Compound, Symmetry, System, Theory, Electron affinity [eV]
HgGaSbTe, R3m, "(11-20) surface, 11.1 Å film", HSE06 hybrid DFT, 3.92
potassium strontium antimonide KSrSb, P6₃/mmc, "(10-10) surface, 15.0 Å thick layer", r²SCAN+D3(BJ)-ATM+SOC, 3.59
silver cadmium gallium oxide AgCd₂GaO₄, I-42m, "(100) surface, 7.7 Å thick layer", HSE06 hybrid DFT, 5.94
AgInS2, Pna21, "(100) surface, 7.0 Å film", HSEsol, 4.38
La₃NPSb, P2₁/m, "(010) surface, 12.9 Å thick layer", r2SCAN meta-GGA, 2.48
TlAsSe3, P21, "(100) surface, 14.3 Å film", BEEF-vdW, 3.98
BaAu2GeTe4, I222, "(010) surface, 4.0 Å film", DFT (PBEsol), 3.91
ZnMoO4, P2/c, "(001) surface, 4.9 Å film", r²SCAN+rVV10, 4.47
vanadium(IV) oxybromide, Immm, "two-dimensional structure, 3L", r²SCAN+D3(BJ), 6.43
hafnium tin selenide Hf₂SnSe₆, P-31m, "two-dimensional structure, 2L", TASK, 5.35
KCaBrI2, P21/m, "(010) surface, 9.2 Å film", HSE06 hybrid DFT, 2.06
sodium tantalum nitride NaTaN₂, I-42d, "(110) surface, 11.3 Å thick layer", TASK, 1.13